DFT results

| Compound | System | Method | Remark | Shortest bond length Ga-N [Å] | Longest bond length Ga-N [Å] | Bond length Ga-O (to the adsorbate) [Å] |
|---|---|---|---|---|---|---|
| clean GaN(10-10) | surface Ga atom (bonded to 3 N, and to O of the adsorbate; 0.1 Å below the adsorbate-free surface's top heavy atom) beside reacted acetic acid (split into C2H3O2 (on Ga) and H (on N)), coverage 1.01 × 10¹⁴ cm⁻² | r2SCAN+rVV10 | other products may be lower | 1.89 | 1.93 | 1.92 |